When tricarbonyl(1,3-cyclohexadiene)ruthenium adsorbed on amorphous Si3N4 with 4.3 NH2 and 4.3 NH per nm² (intact molecule, surface coverage 0.86 nm^-2) is calculated with r²SCAN+rVV10 (remark: one small patch, and a learned potential made the glass; the surface is metastable, as it has a lower form), the net charge of the adsorbed species by Bader partitioning is -0.03 e and the vacuum energy level shift on adsorption is 0.60 eV.